Relaxed structures from a DFT study of interstitial H in amorphous In-Sn-Zn oxide (In:Sn:Zn = 4:1:1)

They can include metastable forms and reference structures, such as a clean host or a free molecule. Learned potentials proposed many of the starting structures, and made any amorphous part.

A periodic cell (HIn40O90Sn10Zn10, charge +1), relaxed in r2SCAN:
151
Lattice="12.4089 0 0 0 12.4089 0 0 0 12.4089" pbc="T T T"
In 11.356 1.296 0.172
O 5.38 10.657 0.177
O 8.211 5.907 0.402
O 1.647 2.309 0.454
In 9.724 4.402 0.471
In 4.945 0.385 0.733
O 7.169 0.503 0.807
In 5.422 8.279 0.812
In 0.897 10.824 0.799
O 11.454 3.262 1.047
In 3.256 3.662 1.103
O 1.605 4.961 1.299
Zn 8.648 7.698 1.321
Sn 2.239 7.927 1.281
O 2.811 11.68 1.368
O 10.139 10.267 1.552
O 0.018 0.141 1.701
O 6.388 3.437 1.683
O 10.65 7.178 1.651
In 7.277 10.966 1.697
O 5.637 6.457 1.813
O 3.997 1.873 1.941
In 8.131 2.005 1.881
O 10.065 1.191 1.99
O 3.86 8.921 2.043
O 7.227 8.878 2.106
O 0.784 9.144 2.09
In 1.943 1.001 2.169
In 7.26 5.235 2.3
O 9.219 4.032 2.627
Zn 10.718 11.886 2.555
O 5.445 11.901 2.652
In 11.193 8.852 2.896
In 11.389 2.6 3.083
O 2.328 6.834 3.085
In 3.697 10.77 3.107
O 3.61 4.312 3.177
O 8.436 6.648 3.207
In 5.267 2.923 3.449
In 1.488 4.724 3.392
In 4.404 6.293 3.431
O 1.19 2.48 3.531
O 8.014 11.585 3.603
O 7.248 1.886 3.797
In 10.199 5.759 3.813
O 11.406 10.768 4.014
O 2.187 12.19 4.029
O 11.825 4.439 4.061
O 6.069 4.869 4.082
O 11.748 7.24 4.243
In 7.411 8.107 4.25
O 9.565 8.705 4.37
O 2.502 9.395 4.423
In 6.245 0.051 4.593
O 10.502 1.72 4.742
O 5.276 7.702 4.734
Zn 2.375 1.553 4.869
O 4.44 1.627 4.879
In 1.357 7.55 4.905
In 9.307 10.657 4.886
O 4.973 10.692 4.957
In 0.894 10.792 5.035
In 8.655 2.748 5.181
O 1.594 5.44 5.415
O 9.419 4.676 5.591
H 6.529 10.105 5.552
Sn 4.062 9.077 5.721
O 7.393 9.665 5.732
In 6.567 5.109 6.033
Zn 10.848 8.165 5.968
O 6.714 2.898 6.144
O 0.263 9.001 6.137
In 12.167 4.698 6.245
O 7.82 6.844 6.186
O 0.404 0.014 6.348
O 9.708 11.939 6.378
Sn 11.056 1.059 6.582
O 2.848 7.657 6.559
O 6.618 0.114 6.745
In 4.618 2.547 6.749
O 2.492 1.981 6.802
O 2.498 10.626 6.83
O 4.587 4.719 6.897
O 11.04 6.389 6.973
O 9.363 2.173 7.172
O 12.076 2.75 7.192
Zn 2.84 5.764 7.243
O 9.672 9.129 7.3
O 5.171 9.205 7.373
Sn 2.134 0.017 7.533
Sn 9.248 5.595 7.526
In 7.474 8.358 7.617
Zn 1.48 9.105 7.673
In 7.393 1.786 7.905
O 7.537 4.654 7.869
O 1.079 4.959 7.996
In 5.566 11.188 8.041
O 4.026 0.256 8.19
In 9.246 11.073 8.188
In 1.39 2.94 8.478
O 10.761 0.344 8.576
O 5.548 2.665 8.666
O 7.448 10.166 8.771
O 10.398 4.478 8.859
In 5.65 5.002 8.892
O 6.231 7.149 8.851
O 8.955 7.062 8.996
Zn 10.405 8.411 8.98
O 1.057 0.707 9.052
In 4.367 8.083 9.097
O 3.781 5.96 9.205
O 2.227 8.134 9.229
O 0.619 10.286 9.232
In 10.229 2.434 9.323
In 12.077 5.473 9.602
O 8.399 1.597 9.71
O 2.992 2.509 9.765
O 10.316 10.254 9.821
O 6.219 12.334 9.791
Sn 4.684 1.285 9.912
O 4.611 10.014 9.853
Sn 11.898 11.814 9.924
O 11.837 7.547 9.988
O 6.858 4.979 10.54
Sn 1.005 8.828 10.612
O 11.827 2.228 10.688
O 1.225 4.597 10.691
In 7.764 6.825 10.759
In 6.532 10.29 10.786
In 1.815 1.353 11.066
In 2.937 5.71 11.104
O 3.617 0.219 11.296
Zn 7.61 1.001 11.341
O 6.476 8.26 11.45
Zn 3.693 10.663 11.477
O 0.667 12.1 11.52
O 10.47 12.193 11.458
O 5.68 1.868 11.564
O 11.08 5.428 11.644
O 9.454 8.192 11.785
O 4.283 4.343 11.915
O 11.877 9.477 11.945
Sn 9.941 10.258 11.913
In 6.346 3.764 12.033
O 2.208 9.608 12.017
O 0.929 7.275 12.145
O 8.074 10.776 12.051
Sn 11.294 7.353 12.168
O 8.452 2.865 12.314
Zn 0.439 4.118 12.406
O 3.592 7.234 12.351

A periodic cell (HIn40O90Sn10Zn10, charge +1), relaxed in HSE06:
151
Lattice="12.4089 0 0 0 12.4089 0 0 0 12.4089" pbc="T T T"
Zn 0.435 4.127 0.032
In 11.345 1.315 0.164
O 5.402 10.695 0.173
O 1.64 2.303 0.443
O 8.213 5.925 0.412
In 9.717 4.419 0.488
In 4.939 0.408 0.727
O 7.157 0.522 0.808
In 5.423 8.26 0.832
In 0.91 10.82 0.765
O 11.436 3.259 1.053
In 3.212 3.669 1.129
Zn 8.656 7.715 1.326
Sn 2.24 7.936 1.287
O 1.565 4.938 1.37
O 2.794 11.692 1.365
O 10.164 10.264 1.541
O 0.022 0.141 1.644
O 10.64 7.23 1.625
O 6.401 3.457 1.687
In 7.233 10.977 1.682
O 5.644 6.464 1.846
O 3.983 1.887 1.931
In 8.13 2.01 1.876
O 10.066 1.202 1.998
O 3.852 8.954 2.006
O 7.229 8.893 2.113
O 0.79 9.155 2.065
In 1.921 1.002 2.159
In 7.27 5.248 2.312
Zn 10.754 11.884 2.514
O 9.236 4.059 2.619
O 5.419 11.922 2.644
In 11.205 8.85 2.891
In 11.363 2.623 3.092
O 2.347 6.846 3.087
In 3.683 10.78 3.091
O 3.601 4.314 3.194
O 8.44 6.654 3.234
In 5.264 2.93 3.422
In 1.476 4.716 3.43
In 4.408 6.276 3.45
O 1.173 2.479 3.525
O 7.97 11.58 3.593
O 7.243 1.882 3.789
In 10.164 5.741 3.904
O 11.419 10.772 3.995
O 2.175 12.196 4.012
O 11.79 4.421 4.137
O 6.066 4.858 4.084
O 11.746 7.23 4.21
In 7.412 8.12 4.253
O 9.574 8.732 4.374
O 2.498 9.405 4.414
In 6.217 0.05 4.583
O 5.273 7.729 4.698
O 10.502 1.709 4.751
In 9.305 10.687 4.827
Zn 2.388 1.546 4.857
O 4.452 1.662 4.871
In 1.353 7.556 4.887
O 4.956 10.695 4.93
In 0.896 10.797 5.031
In 8.646 2.673 5.196
O 1.595 5.448 5.423
O 9.187 4.664 5.569
H 6.545 10.107 5.569
Sn 4.064 9.078 5.691
O 7.403 9.665 5.732
In 6.686 5.059 5.999
Zn 10.839 8.174 5.959
O 0.262 8.989 6.113
O 6.738 2.865 6.173
O 7.811 6.861 6.211
O 0.41 0.02 6.338
In 12.219 4.678 6.283
O 9.754 11.884 6.37
O 2.853 7.661 6.526
Sn 11.063 1.034 6.582
O 6.598 0.103 6.736
In 4.641 2.595 6.724
O 2.529 1.952 6.801
O 10.983 6.315 6.846
O 2.468 10.637 6.805
O 4.642 4.739 6.891
O 9.365 2.119 7.176
O 12.089 2.726 7.176
Zn 2.871 5.778 7.246
O 9.678 9.069 7.347
O 5.14 9.23 7.356
Sn 2.134 0.007 7.535
Sn 9.246 5.583 7.548
In 7.486 8.36 7.624
Zn 1.474 9.117 7.66
In 7.379 1.743 7.923
O 7.543 4.66 7.898
O 1.097 4.92 8.028
In 5.575 11.186 8.052
O 3.995 0.188 8.246
In 9.279 11.019 8.164
In 1.403 2.893 8.446
O 10.766 0.32 8.575
O 5.528 2.638 8.644
O 10.44 4.464 8.833
O 7.46 10.171 8.763
In 5.673 5.047 8.859
O 6.237 7.196 8.871
O 1.051 0.699 9.035
O 8.961 7.011 9.03
In 4.367 8.109 9.071
Zn 10.382 8.389 9.059
O 3.802 5.984 9.201
O 2.242 8.162 9.219
O 0.594 10.263 9.228
In 10.233 2.419 9.308
O 8.395 1.647 9.715
In 12.093 5.43 9.661
O 2.973 2.488 9.761
O 10.31 10.259 9.83
O 6.23 12.348 9.779
Sn 4.677 1.277 9.899
O 4.656 10.003 9.868
Sn 11.899 11.796 9.922
O 11.865 7.514 9.987
O 6.775 5.024 10.572
Sn 1.011 8.819 10.607
O 11.806 2.237 10.685
O 1.251 4.642 10.752
In 7.749 6.826 10.781
In 6.556 10.288 10.797
In 1.822 1.339 11.068
In 2.985 5.708 11.099
O 3.63 0.231 11.302
Zn 7.588 1.026 11.332
O 5.673 1.88 11.542
O 6.508 8.277 11.502
Zn 3.714 10.669 11.476
O 0.698 12.08 11.478
O 10.506 12.183 11.468
O 11.073 5.441 11.669
O 9.477 8.207 11.747
O 11.883 9.483 11.917
Sn 9.95 10.262 11.919
In 6.322 3.765 12.041
O 4.262 4.335 11.966
O 2.218 9.608 11.987
O 8.089 10.791 12.057
O 0.923 7.301 12.165
Sn 11.3 7.369 12.167
O 8.438 2.895 12.332
O 3.584 7.216 12.378

A periodic cell (HIn40O90Sn10Zn10, charge +1), relaxed in r2SCAN:
151
Lattice="12.4089 0 0 0 12.4089 0 0 0 12.4089" pbc="T T T"
O 5.403 10.508 0.063
In 11.338 1.25 0.237
O 1.6 2.24 0.434
O 8.386 5.685 0.377
In 5.027 0.27 0.742
In 5.488 8.234 0.707
O 7.234 0.414 0.777
In 0.868 10.826 0.8
O 11.407 3.333 1.111
In 3.294 3.518 1.088
O 1.685 4.909 1.13
Zn 8.746 7.524 1.309
Sn 2.305 7.958 1.257
O 2.793 11.658 1.365
O 10.147 10.247 1.507
In 7.457 10.874 1.621
O 6.334 3.379 1.741
O 5.808 6.39 1.72
O 10.764 7.183 1.666
O 12.374 0.082 1.763
O 4.007 1.735 1.947
O 10.027 1.198 1.98
In 8.056 1.929 1.99
O 7.314 8.79 1.985
O 3.956 8.869 2.057
O 0.83 9.124 2.054
In 1.892 0.965 2.218
In 7.344 5.081 2.398
O 5.611 11.673 2.583
Zn 10.539 11.87 2.648
In 11.258 8.886 2.886
O 2.366 6.795 3.024
In 11.291 2.643 3.092
O 9.01 3.741 3.104
O 3.612 4.266 3.093
In 3.691 10.777 3.064
In 4.455 6.216 3.232
O 8.492 6.591 3.15
In 1.485 4.726 3.287
O 1.134 2.511 3.495
In 5.256 2.84 3.539
O 8.371 11.504 3.467
In 10.268 5.84 3.817
O 7.112 1.66 3.888
O 11.839 4.497 3.95
O 11.425 10.758 4.049
In 7.536 8.214 4.119
O 2.145 12.241 4.051
O 6.051 4.861 4.199
O 11.83 7.258 4.269
O 9.673 8.624 4.306
O 2.496 9.376 4.405
In 6.526 11.986 4.576
O 5.344 7.559 4.716
O 10.504 1.778 4.788
Zn 2.242 1.652 4.92
In 1.416 7.551 4.887
O 4.776 10.77 4.882
O 4.197 1.81 4.955
In 8.633 2.863 5.094
In 9.401 10.522 5.054
In 0.914 10.851 5.074
O 1.527 5.421 5.36
O 7.395 9.777 5.512
Sn 4.141 9.035 5.581
O 9.772 4.709 5.715
O 7.987 6.959 6.043
Zn 10.946 8.143 5.978
In 6.103 5.876 6.058
O 0.314 9.024 6.132
O 6.768 2.815 6.238
In 12.035 4.711 6.224
O 0.324 0.108 6.378
O 9.603 12.024 6.401
O 2.963 7.622 6.504
Sn 10.985 1.12 6.618
O 6.534 0.008 6.677
In 4.526 2.565 6.799
H 7.025 3.636 6.813
O 2.393 10.786 6.847
O 2.337 2.102 6.912
O 4.439 4.703 6.918
Zn 2.721 5.69 7.05
O 9.259 2.205 7.158
O 11.047 6.522 7.185
O 9.728 9.246 7.199
O 5.141 9.292 7.258
O 11.914 2.823 7.442
Sn 9.141 5.714 7.444
In 7.428 8.531 7.367
O 7.361 4.771 7.538
Sn 2.014 0.157 7.598
Zn 1.468 9.235 7.66
In 7.364 1.476 7.899
O 1.015 5.035 7.915
O 5.933 6.987 7.989
In 5.402 11.201 7.97
O 3.942 0.339 8.201
In 9.241 11.106 8.221
O 10.718 0.372 8.616
O 5.588 2.669 8.635
In 1.386 3.093 8.654
O 7.435 10.166 8.695
O 10.136 4.657 8.943
In 5.604 4.965 8.872
O 8.738 7.197 8.905
In 4.277 8 8.86
Zn 10.357 8.379 8.877
O 2.165 8.161 9.12
O 0.962 0.844 9.184
In 10.117 2.558 9.18
O 0.672 10.392 9.277
O 3.809 5.967 9.379
In 11.99 5.569 9.453
O 6.208 12.322 9.638
O 8.366 1.573 9.691
O 4.606 9.899 9.74
O 10.331 10.216 9.8
Sn 4.749 1.305 9.913
O 3.049 2.486 9.858
Sn 11.848 11.823 9.945
O 11.808 7.615 9.963
O 1.152 4.474 10.524
O 6.898 4.983 10.471
Sn 1.01 8.835 10.566
In 6.542 10.181 10.663
In 7.949 6.743 10.853
O 11.14 2.624 11.001
In 1.988 1.205 11.127
In 2.859 5.656 11.202
O 6.453 8.1 11.234
O 3.744 0.107 11.282
Zn 7.682 1.064 11.379
Zn 3.743 10.541 11.384
O 11.189 5.472 11.536
O 10.437 12.161 11.465
O 5.72 1.857 11.579
O 0.575 12.195 11.577
O 9.5 8.106 11.797
O 4.287 4.308 11.928
O 11.905 9.458 11.941
Sn 9.96 10.205 11.884
O 2.201 9.623 11.987
O 8.071 10.636 11.956
In 6.338 3.81 12.058
O 1.011 7.251 12.064
Sn 11.376 7.336 12.181
Zn 0.427 4.026 12.336
In 9.842 4.108 12.287
O 8.299 2.803 12.378
O 3.64 7.206 12.378

A periodic cell (HIn40O90Sn10Zn10, charge +1), relaxed in HSE06:
151
Lattice="12.4089 0 0 0 12.4089 0 0 0 12.4089" pbc="T T T"
O 3.632 7.172 0
O 5.447 10.51 0.078
In 11.324 1.266 0.23
O 1.583 2.237 0.411
O 8.404 5.698 0.391
In 5.006 0.326 0.725
In 5.487 8.207 0.727
O 7.205 0.44 0.771
In 0.886 10.816 0.763
O 11.38 3.32 1.115
In 3.231 3.546 1.105
O 1.62 4.894 1.209
Zn 8.767 7.537 1.323
Sn 2.302 7.948 1.263
O 2.77 11.674 1.353
O 10.206 10.245 1.508
In 7.344 10.883 1.597
O 12.388 0.086 1.703
O 6.337 3.402 1.741
O 10.773 7.218 1.651
O 5.815 6.394 1.757
O 3.976 1.772 1.926
O 10.025 1.186 1.988
In 8.054 1.926 1.991
O 7.318 8.796 2.002
O 3.944 8.889 2.022
O 0.841 9.129 2.028
In 1.874 0.973 2.205
In 7.354 5.085 2.416
O 5.535 11.745 2.555
Zn 10.636 11.868 2.596
In 11.275 8.888 2.887
O 2.382 6.806 3.033
In 3.666 10.777 3.037
In 11.259 2.66 3.102
O 8.992 3.716 3.115
O 3.598 4.277 3.107
In 4.454 6.204 3.248
O 8.511 6.584 3.172
In 1.463 4.723 3.326
O 1.121 2.506 3.495
In 5.24 2.861 3.505
O 8.227 11.48 3.464
O 7.087 1.684 3.877
In 10.263 5.85 3.891
O 11.815 4.491 3.98
O 11.431 10.767 4.037
O 2.139 12.24 4.028
In 7.551 8.218 4.119
O 6.048 4.863 4.206
O 11.827 7.266 4.253
O 9.682 8.657 4.306
O 2.498 9.385 4.401
In 6.446 12.062 4.547
O 5.351 7.552 4.714
O 10.493 1.766 4.791
O 4.809 10.72 4.81
Zn 2.253 1.638 4.91
O 4.216 1.835 4.944
In 1.408 7.563 4.877
In 9.346 10.562 4.975
In 8.634 2.847 5.1
In 0.91 10.865 5.074
O 1.492 5.427 5.368
Sn 4.145 9.025 5.552
O 7.422 9.708 5.564
O 9.749 4.675 5.729
Zn 10.941 8.167 5.99
In 6.131 5.888 6.052
O 8.022 6.924 6.054
O 0.316 9.029 6.11
O 6.799 2.823 6.26
In 12.027 4.694 6.252
O 0.334 0.137 6.362
O 9.667 11.952 6.398
O 2.957 7.613 6.458
Sn 10.984 1.1 6.614
O 6.516 0.013 6.66
In 4.547 2.625 6.761
H 7.051 3.637 6.833
O 2.353 10.81 6.819
O 2.38 2.082 6.915
O 4.455 4.738 6.912
Zn 2.711 5.698 7.021
O 11.045 6.489 7.135
O 9.26 2.144 7.158
O 9.732 9.176 7.266
O 5.051 9.33 7.256
O 11.924 2.802 7.424
In 7.484 8.508 7.374
Sn 9.157 5.698 7.451
Sn 2.013 0.158 7.601
O 7.365 4.78 7.558
Zn 1.459 9.254 7.649
In 7.347 1.459 7.913
O 1.026 4.999 7.935
O 5.95 7.028 7.959
In 5.432 11.195 7.984
In 9.276 11.047 8.2
O 3.909 0.257 8.265
O 10.714 0.349 8.62
O 5.55 2.667 8.606
In 1.394 3.062 8.635
O 7.447 10.155 8.698
In 4.286 8.027 8.834
O 10.186 4.632 8.911
In 5.632 4.997 8.86
O 8.753 7.138 8.945
Zn 10.348 8.352 8.952
O 2.186 8.191 9.111
O 0.957 0.839 9.171
In 10.118 2.542 9.171
O 0.641 10.367 9.27
O 3.862 6.005 9.386
In 12.011 5.537 9.487
O 6.23 12.362 9.599
O 8.345 1.648 9.69
O 4.676 9.875 9.774
O 10.323 10.218 9.824
Sn 4.736 1.299 9.886
O 3.029 2.463 9.853
Sn 11.846 11.807 9.945
O 11.842 7.584 9.964
O 6.854 5.002 10.505
O 1.177 4.502 10.553
Sn 1.022 8.829 10.559
In 6.587 10.142 10.684
In 7.96 6.724 10.886
O 11.114 2.629 11.002
In 1.995 1.186 11.127
In 2.894 5.663 11.173
O 3.764 0.114 11.288
O 6.499 8.092 11.298
Zn 7.659 1.11 11.371
Zn 3.783 10.539 11.398
O 5.7 1.878 11.544
O 11.177 5.479 11.55
O 0.603 12.166 11.538
O 10.471 12.152 11.479
O 9.527 8.117 11.784
O 11.918 9.455 11.916
Sn 9.975 10.208 11.906
O 4.253 4.306 11.963
O 2.221 9.615 11.957
O 8.093 10.647 11.978
In 6.3 3.809 12.068
O 1.013 7.264 12.074
Sn 11.389 7.344 12.181
In 9.835 4.112 12.3
O 8.283 2.829 12.398
Zn 0.416 4.038 12.353

A periodic cell (HIn40O90Sn10Zn10, charge +1), relaxed in r2SCAN:
151
Lattice="12.4089 0 0 0 12.4089 0 0 0 12.4089" pbc="T T T"
O 5.411 10.611 0.113
In 11.469 1.303 0.219
O 8.264 5.923 0.326
In 9.754 4.386 0.405
O 1.642 2.237 0.473
In 5.084 0.268 0.751
In 5.422 8.351 0.79
In 0.888 10.813 0.811
O 7.337 0.316 0.877
In 3.276 3.579 1.038
O 11.482 3.293 1.075
O 1.642 4.917 1.165
Sn 2.208 7.934 1.226
Zn 8.617 7.723 1.274
O 2.844 11.618 1.383
O 9.737 10.472 1.456
O 6.428 3.4 1.586
O 10.605 7.321 1.59
O 5.649 6.488 1.733
O 0.014 0.09 1.766
In 8.175 2.015 1.798
O 4.074 1.796 1.881
O 10.099 1.205 2.002
O 3.834 8.905 2.021
In 7.552 10.964 2.027
O 7.21 8.897 2.093
O 0.725 9.128 2.088
In 1.994 0.942 2.173
In 7.249 5.234 2.193
O 9.177 4.027 2.542
O 5.552 11.805 2.697
Zn 10.632 11.9 2.686
In 11.131 8.868 2.935
O 2.297 6.805 3.003
In 11.444 2.539 3.096
O 3.62 4.279 3.071
O 8.422 6.624 3.144
In 3.73 10.744 3.129
In 1.487 4.7 3.272
In 4.395 6.273 3.329
In 5.296 2.903 3.393
O 1.223 2.461 3.495
O 7.266 1.861 3.711
In 10.155 5.698 3.782
O 8.163 11.585 3.93
O 11.817 4.408 4.011
O 6.058 4.865 3.985
O 2.204 12.172 4.046
O 11.371 10.733 4.05
O 11.691 7.196 4.232
In 7.407 8.062 4.219
O 9.483 8.745 4.272
O 2.504 9.362 4.395
In 6.288 0.063 4.635
O 5.253 7.664 4.668
O 4.434 1.631 4.829
O 10.526 1.64 4.754
In 1.354 7.506 4.844
Zn 2.385 1.557 4.858
O 4.963 10.683 5.013
In 0.891 10.768 5.036
In 8.674 2.7 5.097
O 1.619 5.396 5.306
In 9.318 10.499 5.35
O 9.347 4.657 5.521
H 6.445 10.041 5.503
Sn 4.053 9.014 5.689
O 7.287 9.567 5.722
Zn 10.897 8.004 5.947
O 6.687 2.91 6.017
In 6.566 5.074 5.953
O 0.277 8.932 6.1
In 12.243 4.62 6.181
O 7.798 6.778 6.177
O 0.357 12.389 6.367
O 2.831 7.604 6.518
O 6.547 0.236 6.741
Sn 11.017 1.046 6.652
In 4.612 2.493 6.727
O 9.636 11.931 6.745
O 2.479 1.99 6.786
O 2.452 10.616 6.793
O 4.604 4.689 6.865
O 11.085 6.24 6.983
O 9.364 2.261 7.13
O 9.664 8.994 7.081
O 12.107 2.741 7.182
Zn 2.864 5.726 7.197
O 5.092 9.167 7.369
Sn 2.108 0.016 7.503
Sn 9.246 5.535 7.502
In 7.527 8.344 7.587
Zn 1.491 9.064 7.641
In 7.407 1.97 7.829
O 7.544 4.552 7.839
O 1.119 4.959 7.933
In 5.53 11.172 7.91
O 3.999 0.253 8.136
In 1.405 2.96 8.517
O 7.41 10.161 8.642
O 10.9 0.553 8.689
O 5.563 2.666 8.656
In 5.663 5.007 8.847
Zn 10.367 8.571 8.84
In 8.932 11.644 8.776
O 10.357 4.466 8.923
O 8.989 7.064 8.939
O 6.256 7.155 8.86
O 1.119 0.724 9.076
In 4.333 8.045 9.068
O 3.8 5.936 9.185
O 2.178 8.062 9.202
O 0.716 10.304 9.221
In 10.257 2.458 9.455
In 12.067 5.557 9.504
O 8.469 1.294 9.556
O 6.168 12.26 9.648
O 10.392 10.367 9.693
O 3.049 2.499 9.773
O 4.528 9.954 9.849
Sn 4.726 1.232 9.878
O 11.771 7.631 9.929
Sn 11.99 11.815 9.901
O 6.887 4.946 10.492
O 1.218 4.628 10.587
Sn 0.996 8.823 10.589
In 7.766 6.817 10.694
In 6.465 10.23 10.683
O 11.877 2.382 10.802
In 1.905 1.325 11.076
In 2.956 5.664 11.091
O 8.216 11.204 11.131
O 3.688 0.204 11.312
Zn 7.702 0.774 11.326
O 10.583 12.268 11.432
O 5.849 1.712 11.527
O 6.562 8.28 11.48
Zn 3.675 10.649 11.48
O 0.735 12.099 11.53
O 11.08 5.49 11.611
O 9.392 8.325 11.722
O 4.312 4.248 11.842
Sn 9.887 10.375 11.81
In 6.38 3.664 11.929
O 11.817 9.558 11.944
O 2.183 9.592 12.02
O 0.862 7.313 12.111
Sn 11.224 7.436 12.1
O 8.53 2.799 12.182
Zn 0.401 4.106 12.289
O 3.57 7.223 12.307

A periodic cell (HIn40O90Sn10Zn10, charge +1), relaxed in HSE06:
151
Lattice="12.4089 0 0 0 12.4089 0 0 0 12.4089" pbc="T T T"
O 5.424 10.637 0.112
In 11.445 1.325 0.197
O 8.268 5.952 0.334
In 9.746 4.405 0.413
O 1.643 2.244 0.459
In 5.08 0.288 0.743
In 5.425 8.352 0.816
In 0.901 10.81 0.776
O 7.324 0.339 0.872
O 11.465 3.286 1.075
In 3.248 3.591 1.072
Sn 2.209 7.935 1.24
O 1.615 4.899 1.266
Zn 8.621 7.754 1.276
O 9.687 10.517 1.422
O 2.826 11.63 1.375
O 6.439 3.424 1.586
O 10.593 7.408 1.569
O 0.01 0.091 1.706
In 8.176 2.028 1.786
O 5.66 6.506 1.769
O 4.064 1.808 1.872
O 10.099 1.219 2.01
O 3.823 8.936 1.99
In 7.532 10.989 2.021
O 7.214 8.92 2.111
O 0.739 9.136 2.063
In 1.971 0.942 2.153
In 7.262 5.252 2.199
O 9.185 4.06 2.519
Zn 10.658 11.881 2.623
O 5.532 11.829 2.685
O 2.324 6.815 3.023
In 11.169 8.846 2.965
In 11.434 2.543 3.1
O 3.622 4.275 3.103
In 3.72 10.752 3.11
O 8.434 6.63 3.172
In 1.485 4.688 3.332
In 5.306 2.903 3.368
In 4.408 6.251 3.351
O 1.212 2.451 3.489
O 7.266 1.855 3.701
In 10.121 5.659 3.858
O 8.113 11.564 3.941
O 6.07 4.848 3.988
O 11.398 10.725 4.011
O 2.199 12.172 4.022
O 11.785 4.375 4.078
O 11.699 7.165 4.2
In 7.412 8.072 4.216
O 9.508 8.753 4.303
O 2.502 9.366 4.389
In 6.255 0.054 4.628
O 5.258 7.675 4.643
Zn 2.407 1.541 4.84
O 10.527 1.631 4.761
O 4.452 1.66 4.827
In 1.355 7.505 4.841
O 4.955 10.665 4.968
In 0.896 10.768 5.025
In 8.668 2.626 5.113
O 1.604 5.394 5.334
In 9.288 10.507 5.341
O 9.147 4.628 5.496
H 6.451 10.031 5.515
Sn 4.058 9.005 5.655
O 7.282 9.548 5.728
In 6.688 5.024 5.92
Zn 10.876 8.015 5.926
O 6.708 2.869 6.048
O 0.273 8.918 6.074
In 12.262 4.607 6.224
O 7.81 6.786 6.215
O 0.365 12.394 6.349
O 2.837 7.6 6.489
Sn 11.025 1.021 6.643
O 6.537 0.189 6.73
In 4.626 2.563 6.698
O 9.65 11.909 6.739
O 2.515 1.959 6.78
O 11.008 6.191 6.845
O 2.419 10.627 6.767
O 4.655 4.717 6.856
O 9.361 2.217 7.14
O 9.664 8.987 7.112
O 12.113 2.717 7.167
Zn 2.877 5.74 7.222
O 5.047 9.197 7.351
Sn 2.109 0.003 7.5
Sn 9.236 5.542 7.526
In 7.558 8.351 7.601
Zn 1.486 9.073 7.627
In 7.386 1.887 7.831
O 7.555 4.557 7.864
In 5.528 11.163 7.939
O 1.114 4.922 7.985
O 3.967 0.185 8.193
In 1.414 2.906 8.472
O 5.551 2.637 8.626
O 7.411 10.166 8.647
O 10.917 0.529 8.674
In 5.696 5.055 8.81
In 8.952 11.62 8.77
O 10.396 4.464 8.898
O 6.264 7.201 8.87
Zn 10.374 8.557 8.872
O 8.993 7.04 8.969
In 4.338 8.07 9.041
O 1.119 0.715 9.058
O 3.825 5.957 9.179
O 2.198 8.087 9.192
O 0.696 10.283 9.222
In 10.263 2.443 9.402
O 8.488 1.273 9.538
In 12.08 5.502 9.611
O 6.171 12.278 9.647
O 10.397 10.371 9.695
O 3.029 2.488 9.759
Sn 4.714 1.231 9.862
O 11.799 7.603 9.93
O 4.569 9.944 9.862
Sn 11.996 11.804 9.898
O 6.811 4.994 10.521
Sn 1.007 8.812 10.583
O 1.247 4.675 10.682
In 7.754 6.828 10.717
In 6.482 10.226 10.701
O 11.842 2.392 10.778
In 1.91 1.323 11.075
In 3.014 5.664 11.083
O 8.225 11.208 11.114
O 3.696 0.223 11.313
Zn 7.667 0.764 11.296
O 10.61 12.262 11.427
O 5.84 1.73 11.502
O 6.584 8.295 11.527
Zn 3.69 10.66 11.475
O 0.759 12.094 11.494
O 11.066 5.524 11.643
O 9.411 8.352 11.689
Sn 9.89 10.388 11.803
In 6.363 3.667 11.932
O 4.295 4.241 11.891
O 11.819 9.575 11.923
O 2.192 9.593 11.99
O 0.851 7.345 12.132
Sn 11.226 7.474 12.1
O 8.514 2.838 12.194
O 3.558 7.203 12.34
Zn 0.421 4.116 12.357
